Crystal  Case  Functional  Remark  Result
short-circuited W(110)/Hf0.5Zr0.5O2(001)/W(110) capacitor with a polar Pca2_1 film  8 cation planes thick, ordered alloy, bcc W strained to fit the film, abrupt single-domain model, polarization counted from cubic fluorite, polarized from bottom to top, with one O moved from the film's outermost layer into the electrode at the bottom interface, one per 79 Å², neutral cell, planes counted from the interface that the polarization points away from  r²SCAN+rVV10  not checked against measurements; the moved atom left the layer that it was put in  defect-induced band-edge shift in cation plane 7 (referenced to EF) 0.03 eV; defect-induced band-edge shift in cation plane 8 (referenced to EF) 0.01 eV
breakup of surface-bound SiF2I2 into surface-bound SiFI2 and F fragments on (021)-oriented, Si-terminated C49 TiSi2 (crystal axes chosen so that a < c < b)  -  harmonic transition-state theory on r²SCAN+rVV10//rev-vdW-DF2  the same calculation in rev-vdW-DF2 missed its lab check on barriers; the path may rise further; only an estimate, as no saddle converged  log10 of the forward rate coefficient in s⁻¹ at 200 °C 5.5; log10 of the forward rate coefficient in s⁻¹ at 300 °C 6.7; log10 of the forward rate coefficient in s⁻¹ at 400 °C 7.6; log10 kb (s⁻¹ per site, unit coverages) at 300 °C 0.4; log10 of the reactive sticking probability at 300 °C -6.8
N2 adsorbed on Ni(111)  -  r²SCAN+rVV10//rev-vdW-DF2  the same calculation in rev-vdW-DF2 missed its lab check on binding energies  harmonic Gibbs free energy of adsorption at 10 Pa and 200 °C 0.50 eV; harmonic Gibbs free energy of adsorption at 10 Pa and 300 °C 0.71 eV; harmonic Gibbs free energy of adsorption at 10 Pa and 400 °C 0.92 eV
1T-HfS2 (monolayer, free-standing), defect: F adatom  -  dielectric-dependent range-separated hybrid r²SCAN  -  stable charge state at midgap Fermi level -1 e; upper limit of the stable charge-state range 1 e; lower end of the range of stable charges -1 e
SiO2-covered Si3N4 (model 2)  Si atom (bonded to 1 O at 1.64 Å and 3 N at 1.74 to 1.81 Å; 0.9 Å into the amorphous Si3N4 from the interface) in a stack  r²SCAN ΔSCF on HSE06 geometries  atoms' shifts narrowly missed their lab check; one small model of the interface; the frozen core made Si's shifts 12% too large in test molecules  Si 2p binding energy shift relative to the average inside the amorphous Si3N4 1.01 eV
MeSH adsorbed on Si(100)-(2×1), with one OH and one H on each dimer, and every OH on the same side of the row  coverage 0.85 per nm², intact  r²SCAN+rVV10  not checked against measurements  Ead (negative values indicate attraction to the surface) -0.51 eV
pair of neutral Li and Cr atoms in vacuum  lowest electronic state found, positive if the Cr end is positive  scalar-relativistic r²SCAN  -  dipole moment at a separation of 1.3 Å -0.99 D; dipole moment at a separation of 1.4 Å -0.91 D; dipole moment at a separation of 1.5 Å -1.03 D; dipole moment at a separation of 1.6 Å -1.26 D; dipole moment at a separation of 1.8 Å -1.64 D; dipole moment at a separation of 2 Å -1.71 D
third transition state in the aqueous oxidation of the Ge-Si bond of Ge(SiH3)(OH)2-SiH3 (a cluster model of SiGe) by H2O2 with HF  3 further explicit waters, etchant at 1 mol/L, its parts already together, multistep oxidation; at this point: Ge-Si breaks and H transfer  B3LYP-D4/C-PCM  -  length of the Ge–Si bond to the leaving group 2.615 angstrom; magnitude of the imaginary frequency ν‡ 184 cm-1
substrate-free ZrO2 film with a thickness of 12 cation layers, cut parallel to the (011) plane of the polar Pca21 crystal  polar axis c, 1×2 cell, with 1 × (O²⁻ added on the positive face and O²⁻ taken off on the negative face) per 76 Å² cell  r²SCAN+rVV10  not checked against measurements  mean QTAIM charge of the cations in cation plane 7 from the surface at the positive end of the polarization 2.68 e; mean QTAIM charge of the cations in cation plane 8 from the surface at the positive end of the polarization 2.68 e; mean QTAIM charge of the cations in cation plane 9 from the surface at the positive end of the polarization 2.68 e; mean QTAIM charge of the cations in cation plane 10 from the surface at the positive end of the polarization 2.67 e; mean QTAIM charge of the cations in cation plane 11 from the surface at the positive end of the polarization 2.67 e; mean QTAIM charge of the cations in cation plane 12 from the surface at the positive end of the polarization 2.60 e
reaction Ru(chd)(CO)3* → Ru(cyclo[CH2CHCHCHCHCH])(CO)3* + H* on Ru/Si-terminated CsCl-type RuSi(110)  chd: 1,3-cyclohexadiene  harmonic transition-state theory on r²SCAN+rVV10//rev-vdW-DF2  the same calculation in rev-vdW-DF2 missed its lab check on barriers; the barrier may be too low, as DFT didn't follow the whole path  log10 of the forward rate coefficient in s⁻¹ at 200 °C 4.3; log10 of the forward rate coefficient in s⁻¹ at 300 °C 5.9; log10 of the forward rate coefficient in s⁻¹ at 400 °C 7.0; log10 kb (s⁻¹ per site, unit coverages) at 300 °C -4.3; log10 of the reactive sticking probability at 300 °C -5.3
4-hydroxypent-3-en-2-one (acetylacetone enol) adsorbed on the bare In0.5Ga0.5As (110) facet  coverage 0.69 per nm², intact  r²SCAN+rVV10  the alloy is an ordered stand-in  distortion energy of the surface on adsorption 0.13 eV; energy cost of distorting the adsorbate from its free geometry to its adsorbed geometry 0.06 eV; interaction energy (E_int) of the distorted fragments, adsorbate and surface -1.28 eV; non-local van der Waals contribution to the adsorption energy -0.38 eV
OH-terminated amorphous Al2O3 (7.2 OH nm⁻²)  reaction O-H* + Mo(NMe2)4 → O-Mo(NMe2)3* + HNMe2 (Mo(NMe2)4 = tetrakis(dimethylamido)molybdenum) at a full inhibitor layer of (dimethylamino)trimethylsilane (bound by SiMe3(NMe2) + H* → SiC3H9* + C2H7N; 2.7 per nm²), less one molecule per cell,, 1.11 nm² cell  optB88-vdW//r²SCAN+rVV10  not checked against measurements; its electronic state is in doubt; one patch of a glass that a learned potential made; the slab has a lower form  apparent barrier (transition state vs. separated reactants) 0.00 eV; ΔE‡ (from the adsorbed state) 1.18 eV; change in transition-state energy on inhibition, inhibited minus uninhibited, most favourable site on each surface 1.23 eV